First-principles data

1. an O vacancy with added N near the interface of amorphous SiO2 on amorphous InGaZnO4, 1.2 Å into the amorphous InGaZnO4 from interface 2: HISS (remark: one site in one model; a metastable level in HSE06; includes a wider rearrangement of the stack; the same calculation in HSE06 missed its lab check) Fermi level above the amorphous InGaZnO4 VBM at which charge states +2 and +1 have equal formation energy 2.01 eV, Fermi level above the amorphous InGaZnO4 VBM at which charge states +1 and 0 have equal formation energy 1.61 eV
2. an O vacancy with added NH near the interface of amorphous Al2O3 on amorphous InGaZnO4, 0.6 Å into the amorphous Al2O3 from interface 1: r²SCAN (remark: one site in one model; one charge is only metastable; the glass itself may hold the carrier; the passivant doesn't stay bonded at the defect; the same calculation in HSE06 missed its lab check) Fermi level above the amorphous InGaZnO4 VBM at which charge states +2 and +1 have equal formation energy 0.03 eV
3. an O vacancy with added 2 H near the interface of amorphous HfO2 on amorphous InGaZnO4, 0.0 Å into the amorphous HfO2 from interface 1: HISS (remark: one site in one model; a metastable level in HSE06; the glass itself may hold the carrier; the passivant doesn't stay bonded at the defect; the defect moves or rebonds away from this site; includes a wider rearrangement of the stack; the same calculation in HSE06 missed its lab check) Fermi level above the amorphous InGaZnO4 VBM at which charge states +3 and +2 have equal formation energy 3.13 eV